Simulation summary

HSE06@PBE run on ordered CdS0.5Se0.5 [P3m1] finished: theoretical bandgap = 1.58 eV
PBE0 run on Bi3SbSe3Te3 [Cm] finished: theoretical bandgap = 0.95 eV
PBEsol run on CaVAsO6 [Cm], +1% biaxial strain in the (001) plane, other dimensions held finished: theoretical bandgap = 2.24 eV
HSE06@PBE run on MgZn7S8 [P3m1], +2% biaxial strain in the (0001) plane finished: theoretical bandgap = 3.14 eV
HSE06 run on Al3PSb2 [P3m1] finished: theoretical bandgap = 0.99 eV
RPBE run on PtCoB2 [I-4m2] finished: theoretical bandgap = 0.00 eV
rSCAN run on ordered Ta0.75Nb0.25Ru [I4/mmm] finished: theoretical bandgap = 0.00 eV
PBE run on InGa2AlO6 [R3] finished: theoretical bandgap = 2.72 eV
PBE+D3(BJ) run on Si3As4 [I-43d] finished: theoretical bandgap = 0.00 eV
PBE0 run on rock-salt lanthanum phosphide [Fm-3m] (remark: doubtful: the step to a band edge, which was taken from another method's bands, may not hold here) finished: theoretical bandgap = 0.78 eV
RPBE run on BiCo6InN2 [P4/mmm] finished: theoretical bandgap = 0.00 eV
PBEsol run on ordered InP0.5As0.5 [R3m], -1.5% biaxial strain in the (0001) plane finished: theoretical bandgap = 0.00 eV
PW91 run on lanthanum lutetium oxide [P3m1] finished: theoretical bandgap = 4.10 eV [experiment: LaLuO3 (perovskite, Pnma): optical gap = 5.6 eV]
r2SCAN+rVV10 run on ordered Sn0.75Ge0.25O [C2/m] finished: theoretical bandgap = 0.33 eV
rev-vdW-DF2 run on W2Sn2S5Te3 [P3m1], +1% biaxial strain in the (0001) plane finished: theoretical bandgap = 0.00 eV
GW (G₀W₀@PBE) run on WO3 [Pm-3m], +1.5% uniaxial strain along [111] finished: theoretical bandgap = 0.86 eV [experiment: unstrained WO3 (P21/c): band gap = 2.8 eV (approximate)]